Computed values

Task: estimate the r²SCAN result for RuGa2 (Fddd, orthorhombic).
Answer: volume 14.0 Å³/atom

Task: estimate the HSE result for Ca3SeC3 (P-6m2, hexagonal) (-0.75% strain applied along the [0001] axis).
Answer: volume 18.9 Å³/atom

Task: estimate the TM result for ZnHgPb2O6 (R3).
Answer: volume 13.4 Å³/atom

Task: estimate the EAM (force field) result for TiCoAl2 (P4/mmm, tetragonal).
Answer: volume 15.3 Å³/atom